DFT results

Task: estimate the r²SCAN result for Co2FeSi (P4/mmm).
Answer: shortest Co–Fe bond length 2.43 angstrom and shortest Co–Si bond length 2.43 angstrom

Q: What does r²SCAN give for Au2F (C2)?
A: The shortest Au–F bond length is 2.16 angstrom.

Q: What does r²SCAN give for SrNpO2(SeO3)2 (P-1)?
A: The shortest Se–O bond length is 1.67 angstrom, the shortest Np–O bond length is 1.76 angstrom and the shortest Sr–O bond length is 2.45 angstrom.

Task: estimate the r2SCAN+rVV10 result for monoclinic C$_{17}$H$_{12}$O$_5$ (No. 4).
Answer: shortest C–H bond length 1.08 angstrom, shortest C–O bond length 1.24 angstrom and minimum C–C interatomic distance 1.35 angstrom

Task: estimate the r²SCAN result for monoclinic Ba$_3$SrAu (No. 8).
Answer: shortest Sr–Au bond length 3.24 angstrom and shortest Ba–Au bond length 3.33 angstrom

Q: What does r²SCAN give for hexagonal Ni$_6$Ge$_2$P (No. 189)?
A: The shortest Ni–P bond length is 2.22 angstrom and the shortest Ni–Ge bond length is 2.32 angstrom.

Task: estimate the r²SCAN result for hexagonal Hf$_9$Mo$_4$Co (No. 194).
Answer: shortest Hf–Co bond length 2.54 angstrom, minimum Mo–Mo interatomic distance 2.68 angstrom and shortest Hf–Mo bond length 2.89 angstrom

Task: estimate the r2SCAN+rVV10 result for tetragonal ErYO$_2$Br$_2$ (No. 99).
Answer: shortest Er–O bond length 2.20 angstrom, shortest Y–O bond length 2.22 angstrom, shortest Er–Br bond length 3.14 angstrom and shortest Y–Br bond length 3.14 angstrom

Task: estimate the r²SCAN result for hexagonal Y$_3$Ga$_4$Ge$_2$ (No. 189).
Answer: shortest Ga–Ge bond length 2.69 angstrom, minimum Ga–Ga interatomic distance 2.78 angstrom and shortest Y–Ga bond length 2.78 angstrom

Q: What does r²SCAN give for orthorhombic FePtCu (No. 44)?
A: The shortest Fe–Cu bond length is 2.63 angstrom and the shortest Pt–Cu bond length is 2.63 angstrom.

Q: What does r²SCAN give for CaNiUS3 (Cmcm)?
A: The shortest Ni–S bond length is 2.27 angstrom, the shortest U–S bond length is 2.74 angstrom and the shortest Ca–S bond length is 2.85 angstrom.

Q: What does r2SCAN+U give for Ra2FeThO6 (Fm-3m)?
A: The shortest Fe–O bond length is 2.00 angstrom, the shortest Th–O bond length is 2.28 angstrom and the shortest Ra–O bond length is 3.03 angstrom.

Q: What does r²SCAN give for monoclinic Ti$_3$BTe (No. 11)?
A: The minimum B–B interatomic distance is 1.93 angstrom, the shortest Ti–B bond length is 2.33 angstrom and the shortest Ti–Te bond length is 2.70 angstrom.

Q: What does r2SCAN+rVV10 give for trigonal KEu$_2$Cl$_6$ (No. 162)?
A: The shortest Eu–Cl bond length is 2.77 angstrom and the shortest K–Cl bond length is 3.11 angstrom.

Q: What does r²SCAN give for Fe3GaSn2 (P6/mmm)?
A: The minimum Fe–Fe interatomic distance is 2.57 angstrom, the shortest Fe–Ga bond length is 2.57 angstrom and the shortest Fe–Sn bond length is 2.70 angstrom.

Task: estimate the r²SCAN result for tetragonal Zn$_5$Ga$_3$ (No. 119).
Answer: shortest Zn–Ga bond length 2.75 angstrom and minimum Zn–Zn interatomic distance 2.76 angstrom